First-principles data

We ran optB86b-vdW on antiparallel BL SnS₂ in the AbC AcB → AbC BaC sliding transition (1 GPa pressure applied perpendicular to the layers, first letter is the lowest site, anion sites in capitals) (remark: not checked against measurements; this method probably binds layers somewhat too strongly) and found that its sliding energy barrier is 28.92 meV per unit cell and its areal sliding energy barrier is 2.480 meV/Å^2.
We ran r2SCAN+rVV10 on an antiparallel bilayer of GaSe-type InS on SnSe2 sliding from AbC AccA to AbC BaaB stacking (sites labeled bottom to top, uppercase for anions and lowercase for cations, strained to the same lattice parameter) (remark: not checked against measurements) and found that its sliding energy barrier per cell from AbC AccA stacking is 18.71 meV per unit cell, its sliding barrier normalized by interface area, starting from AbC AccA stacking is 1.469 meV/Å^2, its energy barrier to sliding out of AbC BaaB stacking is 13.90 meV per unit cell and its peak interlayer shear stress out of AbC AccA stacking is 306 MPa.
We ran optB86b-vdW on the bilayer of WSSe (S-W-Se from the bottom) over WSSe (Se-W-S from the bottom) along the sliding path from AbA BcB to AbA CaC (8 GPa pressure applied perpendicular to the layers, first letter is the lowest site, anion sites in capitals) (remark: not checked against measurements; sensitive to the choice of valence shells) and found that its sliding energy barrier is 60.38 meV per unit cell, its areal sliding energy barrier is 6.677 meV/Å^2 and its maximum lateral force per unit area during interlayer sliding is 1787 MPa.